{"compound": "mercury selenogallate", "space_group": "P-42m, no. 111", "method": "r2SCAN meta-GGA", "remark": "without LO-TO splitting", "maximum zone-center phonon frequency (no LO-TO splitting) [1/cm]": 264}
{"compound": "aluminum orthovanadate", "space_group": "C2/m, no. 12", "method": "PET-MAD-S 1.6 (machine-learned potential)", "remark": "without LO-TO splitting", "maximum zone-center phonon frequency (no LO-TO splitting) [1/cm]": 949}
{"compound": "AgIrSc2", "space_group": "P4/mmm, no. 123", "method": "HSE06 hybrid DFT", "remark": "without LO-TO splitting", "maximum zone-center phonon frequency (no LO-TO splitting) [1/cm]": 271}
{"compound": "Co2SrP2", "space_group": "P3221, no. 154", "system": "lattice fixed to that of SrIr2P2", "method": "DFT (PBEsol)", "remark": "without LO-TO splitting", "maximum zone-center phonon frequency (no LO-TO splitting) [1/cm]": 343}
{"compound": "Ca2InGaAs2", "space_group": "P4mm", "system": "at 3 GPa", "method": "HISS", "remark": "without LO-TO splitting", "maximum zone-center phonon frequency (no LO-TO splitting) [1/cm]": 285}
{"compound": "Cu2GeS2Se", "space_group": "Imm2, no. 44", "system": "+1% biaxial strain in (001), no Poisson relaxation", "method": "r2SCAN meta-GGA", "remark": "without LO-TO splitting", "maximum zone-center phonon frequency (no LO-TO splitting) [1/cm]": 374}
{"compound": "Al3BN2P2", "space_group": "P-4m2, no. 115", "method": "DFT-LDA", "remark": "without LO-TO splitting", "maximum zone-center phonon frequency (no LO-TO splitting) [1/cm]": 724}
{"compound": "Pb6CdSTe6", "space_group": "R3m", "method": "DFT (PBEsol)", "remark": "without LO-TO splitting", "maximum zone-center phonon frequency (no LO-TO splitting) [1/cm]": 186}